Calculated properties

tetragonal Al2S3, self-trapped electron by DFT (r2SCAN) (remark: no self-trapped carrier was found) => E_trap 0.00 eV
BaCa5Te6 [C2/m, No. 12], self-trapped electron by r2SCAN+rVV10 (remark: no self-trapped carrier was found) => E_trap 0.00 eV
tetragonal Sr2ZnMoO6, self-trapped electron by DFT (r2SCAN) => E_trap 0.37 eV, energy level below the conduction band minimum 1.21 eV, energy cost of the lattice distortion 0.84 eV
In3PO4 [P63, No. 173], self-trapped electron by DFT (r2SCAN) (remark: no self-trapped carrier was found) => E_trap 0.00 eV
In8As7P [F-43m], self-trapped hole by r2SCAN+rVV10 (remark: no self-trapped carrier was found) => E_trap 0.00 eV
GaAl2As3 [Cc, No. 9], self-trapped electron by DFT (r2SCAN) (remark: no self-trapped carrier was found) => E_trap 0.00 eV
Ca2ZrTiSi2O10 [P-1], self-trapped hole by DFT (r2SCAN) => E_trap 1.06 eV, level position above the VBM 2.57 eV, energy cost of the lattice distortion 1.51 eV, hopping barrier 0.52 eV
Bi4V2O11 [P-1, No. 2], self-trapped electron by DFT (r2SCAN) => E_trap 0.38 eV, energy level below the conduction band minimum 1.10 eV, energy cost of the lattice distortion 0.72 eV